{"formula": "monoclinic gallium(III) oxide", "case": "Br-on-O substitution (BrO), defect charge +1, O site with CN = 3, host d(O–Ga) = 1.84–1.94 Å", "xc": "r2SCAN", "remark": "such values missed their lab check", "O 1s initial-state CLS (binding-energy scale, perfect-crystal reference) of one atom at a distance of 3.2 Å from the defect centre [eV]": 0.49}
{"formula": "chlorine substituting for oxygen in amorphous indium gallium zinc oxide (In:Ga:Zn = 2:1:1)", "case": "charge +1, as a chloride ion, with Cl bonded to In at 2.46 Å, In at 2.49 Å", "xc": "r2SCAN", "remark": "a learned potential made the glass", "harmonic frequency of the defect's highest localized mode with the host clamped [cm⁻¹]": 355, "QTAIM charge of that Cl atom [e]": -0.66}
{"formula": "zinc-blende boron nitride", "case": "Mn-on-B substitution (MnB), net magnetization 4 μB (q = 0), 5 μB (q = -1)", "xc": "HSE06", "(0/1-) defect level above the top of the valence band [eV]": 2.87, "(0/1-) defect level below the bottom of the conduction band [eV]": 2.92}
{"formula": "MgO", "sg": "Fm-3m", "case": "N on O's site next to a vacancy of Mg, charge -1, spin 1, about C2v symmetry, nucleus: O with 6 Mg at 2.09 to 2.11 Å, 3.01 Å from the atom with the most spin, mean of 2 alike", "xc": "r²SCAN on HSE06 geometries", "remark": "the sign means little, as η is near 1", "nuclear quadrupole coupling constant of ¹⁷O [MHz]": -0.33}
{"formula": "zinc-blende gallium phosphide", "sg": "F-43m", "case": "Te–N defect pair (TeP–NP), q = +1", "xc": "r2SCAN", "QTAIM charge of a single Ga atom 1.4 Å away from the defect centre [e]": 0.95, "2-atom average of the Ga net atomic charge (Bader) at 2.8 Å from the defect center [e]": 0.97, "2-atom average of the Ga net atomic charge (Bader) at 3.3 Å from the defect center [e]": 0.75, "QTAIM charge of a single Ga atom 3.8 Å away from the defect centre [e]": 0.96, "2-atom average of the P net atomic charge (Bader) at 4.2 Å from the defect center [e]": -0.80, "QTAIM charge of a single Ga atom 4.4 Å away from the defect centre [e]": 0.76}
{"formula": "CuAu-I ordered In0.5Ga0.5As", "sg": "P-4m2", "case": "vacancy–Te defect pair (VGa–TeAs), In and Ga in alternate (001) planes (the real alloy is mostly random), charge -2, atom: In with 3 As at 2.62 to 2.63 Å and 1 Te at 2.80 Å, 2.8 Å from the defect", "xc": "r²SCAN ΔSCF", "remark": "such values missed their lab check, which had only other elements; one k-point can split like atoms by about 0.3 eV", "EB(In 3d) − EB(In 3d, perfect crystal) [eV]": -0.25, "initial-state In 3d binding-energy shift with respect to the pristine crystal [eV]": -0.24, "ΔEB(In 3d) due to final-state effects (vs. the pristine host) [eV]": -0.01}
{"formula": "reaction Ir(EtCp)(chd)* → Ir(chd)* + (EtCp)* on Ir(111) precovered with 5.0 O per nm²", "case": "1.61 nm² cell, chd: 1,3-cyclohexadiene", "xc": "optB88-vdW//rev-vdW-DF2", "remark": "the same calculation in rev-vdW-DF2 missed its lab check on clean surfaces' barriers; DFT didn't follow the whole path; the clean surface's value is doubtful", "transition-state destabilization relative to the clean surface, both energies referenced to the gas (positive = less stable) [eV]": 0.33}
{"formula": "reaction NH* + O* → OH* + N* on Rh(100)", "xc": "RPBE//rev-vdW-DF2", "remark": "not checked against measurements", "energy change of the surface reaction, each species adsorbed on its own [eV]": 0.03}
{"formula": "amorphous In-Ga-Zn oxide (In:Ga:Zn = 1:2:1)", "case": "O atom (bonded to 2 Ga and 1 Zn; 2.72 Å from the defect) at interstitial H (charge +1; as a hydroxyl; nearest metals Zn at 2.4 Å, Ga at 2.4 Å, In at 2.6 Å, In at 2.6 Å and In at 2.7 Å)", "xc": "LAK on r²SCAN geometries", "remark": "such values missed their lab check; a learned potential made the glass", "¹⁷O quadrupolar coupling constant C_Q [MHz]": 4.28}
{"formula": "a-InGaZnO4 at a low density of 5.24 g/cm³", "case": "In atom (with a share of the trapped electrons; neighbours O at 2.09, 2.19, 2.21 and 2.57 Å; nearest metal In at 2.74 Å; 1.56 Å from the defect) at an O vacancy with one H 3.9 Å away (charge -1; as H on metal; the missing O was bonded to 2 In and 1 Ga; the metals nearest to the vacant site are In at 1.6 Å, In at 2.0 Å, In at 2.9 Å, In at 3.5 Å and Ga at 3.5 Å)", "xc": "HSE06 ΔSCF on r²SCAN geometries", "remark": "not checked against measurements; a learned potential made the glass; metals trap two of the electrons, and in HSE06 such forms are almost never as stable as charge +1; without the cell's charged background, about 0.2 eV higher per unit of positive charge", "core-electron binding energy shift ΔCEBE of In 3d from the In mean in the defect-free film [eV]": -0.29}
{"formula": "Si-on-Al substitutional defect near the amorphous Al2O3/amorphous InGaZnO4 heterointerface", "case": "0.5 Å into the amorphous Al2O3 from interface 2, at a site bonded to 4 O, Fermi level at the VBM of amorphous InGaZnO4, against Si and fcc Al", "xc": "HISS", "remark": "one site in one model; a hybrid's energy for a metal is a doubtful reference; not checked against measurements", "formation energy, charge state +1 [eV]": -2.70}
{"formula": "amorphous HfO2 with 6.7 OH per nm²", "case": "C atom (in C6H18N3Zr; bonded to 3 H and N; one of 6 alike) of the adsorbed product of the step O-H* + Zr(NMe2)4 → O-Zr(NMe2)3* + HNMe2, coverage 0.84 per nm²", "xc": "r²SCAN on r²SCAN+rVV10 geometries", "remark": "one small patch, and a learned potential made the glass; the product may have lower forms", "ground-state Bader charge of C [e]": 0.36, "Bader charge on C in the core-hole state, including the charge of the hole [e]": -0.76, "extra electrons in the adsorbate's Bader volumes with the core hole relative to the ground state (overestimate of charge transfer)": 0.11, "range of initial-state C 1s core-level shifts among like atoms (max − min) [eV]": 0.56}
{"formula": "reaction HI* + O* → OH* + I* on Al/Cu-terminated θ-CuAl2(101)", "xc": "harmonic transition-state theory on rev-vdW-DF2", "remark": "this method missed its lab check on barriers", "log10 of the forward rate coefficient in s⁻¹ per surface site at 200 °C, for unit coverages of the reactants": 10.8, "log10 of the forward rate coefficient in s⁻¹ per surface site at 300 °C, for unit coverages of the reactants": 11.0, "log10 of the forward rate coefficient in s⁻¹ per surface site at 400 °C, for unit coverages of the reactants": 11.0, "log10(k_rev/s⁻¹) at 300 °C, per site at unit coverages": 3.9}
{"formula": "the aqueous reaction H2O2 + Si(OH)3(SiH2PH2) → H2O + Si(OH)3(OSiH2PH2)", "case": "undissociated molecules at 1 mol/L in pure water, no explicit solvent", "xc": "PBE0-D3(BJ)/SMD//B3LYP-D4", "remark": "checked against only a few measurements", "Gibbs free energy change for the reaction at 25 °C [kJ mol⁻¹]": -523.4}
{"formula": "N dangling bond bonded to three Ga in the HfO2/GaN(0001) interfacial region", "case": "1.1 Å into the GaN from interface 2, the N face, (000-1), of GaN against HfO2, total charge +1, reaction: N-H + H on an anion → bare N + H2", "xc": "r2SCAN", "remark": "one path at one site in one model; the end was held apart, and is no minimum; a doubtful saddle; no saddle lies above both ends; only H's modes are counted; not checked against measurements", "zero-point vibrational energy (ZPVE) correction to the forward barrier height, with H [eV]": -0.237, "zero-point vibrational energy (ZPVE) correction to the forward barrier height, deuterium case [eV]": -0.168, "zero-point vibrational energy correction to the reverse activation barrier, ordinary hydrogen (¹H) [eV]": 0.000, "zero-point contribution to the barrier of the back reaction with deuterium [eV]": 0.000, "zero-point vibrational energy (ZPVE) correction to the energy of reaction, with H [eV]": -0.237, "ZPE correction to ΔE_rxn with D in place of H [eV]": -0.168}
{"formula": "solution-phase exchange [WO2(C2HO4)(C2O4)(H2O)]⁻ + C2H2O4 ⇄ [WO(C2HO4)(C2O4)2(H2O)]⁻ + H2O (solvent: water)", "case": "ligand, in any protonation state: oxalate", "xc": "ωB97M-V/SMD//B3LYP-D4 with 12 explicit outer waters", "remark": "not checked against measurements, and ωB97M-V/SMD's mean absolute error on binding constants is 2.5 log units; a species may have a lower form", "log_10 K (25 °C)": -0.1, "standard reaction Gibbs energy at 25 °C [kJ mol⁻¹]": 0.5}
{"formula": "CoSi (amorphous)", "case": "liquid-quenched, initial magnetic moments all aligned", "xc": "PBEsol", "remark": "a learned potential made the glass", "DOS(EF) [states/(eV atom)]": 0.56, "energy above the P213 crystal [eV/atom]": 0.273}
{"formula": "non-polar orthorhombic (Pbcn) Hf0.5Zr0.5O2 with Sc on 3.12% of the cation sites and F on 1.56% of the anion sites", "case": "stress-free, one quasi-random Zr16Hf15ScO63F cell", "xc": "r2SCAN", "remark": "not checked against measurements", "smallest of the three pseudocubic lattice parameters [Å]": 4.946, "intermediate pseudocubic lattice parameter [Å]": 5.230, "length of the longest pseudocubic cell edge [Å]": 5.732}
{"formula": "Al(EtCp) adsorbed on Al-terminated Ni2Al3(10-11)", "xc": "optB88-vdW//rev-vdW-DF2", "remark": "the same calculation in rev-vdW-DF2 missed its lab check", "chemisorption or physisorption energy (negative if bound) [eV]": -1.90, "E_form (ref. Al(s), CH4(g), H2(g)) [eV]": 5.82}
{"formula": "otherwise clean Ge(001)-(2×1) surface", "case": "reaction SiCl3* → SiCl2* + Cl* (decomposition of an adsorbed fragment; the group's Cl moves to a surface Ge atom that is two bonds from its site, and its Si atom bonds to a surface Ge atom that is two bonds from its site) at the two atoms of one dimer (Ge-SiCl3 and Ge-Cl), 2.56 nm² simulation cell", "xc": "RPBE//r²SCAN+rVV10", "remark": "not checked against measurements; a state with two lone dangling bonds may have a lower, spin-polarized form", "energy of reaction [eV]": 0.64}
{"formula": "gaseous Mo(cod)(CO)3", "case": "name: tricarbonyl(1,5-cyclooctadiene)molybdenum", "xc": "binary-encounter-Bethe (BEB) theory on G0W0 levels//ωB97X-D3(BJ)", "remark": "not checked against measurements", "total electron ionization (EI) cross-section maximum [Å²]": 37.4, "position of the maximum in the electron ionisation cross-section [eV]": 76}
{"formula": "an O vacancy with added 2 H near the interface of Al2O3 on As-terminated GaAs(001)", "case": "1.8 Å into the amorphous Al2O3 from interface 1, the upper As-terminated (001) face of GaAs against Al2O3", "xc": "HISS", "remark": "one site in one model; not checked against measurements", "energy required to remove 2 H as free atoms, with the charge staying at 0 [eV]": 4.98, "Eb(2 H), free-atom reference, positive if bound, EF at EV(GaAs) [eV]": 4.98, "dissociation energy into 2 free H atoms, Fermi level at midgap of GaAs [eV]": 4.98, "E_bind (positive = bound) referenced to 2 H atoms in vacuum, EF = EC of GaAs [eV]": 4.98}
{"formula": "the reaction CH3CH* → CH3C* + H* on Si/Ti-terminated C54-TiSi2(131) (axes a < b < c)", "xc": "harmonic transition-state theory on RPBE//rev-vdW-DF2", "decadic logarithm of the forward rate coefficient in s⁻¹ at 200 °C": 5.3, "decadic logarithm of the forward rate coefficient in s⁻¹ at 300 °C": 6.7, "decadic logarithm of the forward rate coefficient in s⁻¹ at 400 °C": 7.7, "log10(k_rev/s⁻¹) at 300 °C, per site at unit coverages": 8.7}
{"formula": "reaction of SiHI2OH with H2O to form SiI2(OH)2 and H2 in the gas phase", "xc": "r²SCAN-D4//ωB97X-D3(BJ)", "molar reaction enthalpy ΔrH at T = 298 K [kJ mol⁻¹]": -103.5}